- Ti diffusion along the Σ3 (111)[1-10] symmetric tilt grain boundary in fcc Al: DFT-PBEsol (remark: the same calculation in r2SCAN missed its lab check) E_seg relative to the most stable bulk Al site (negative = bound) -0.02 eV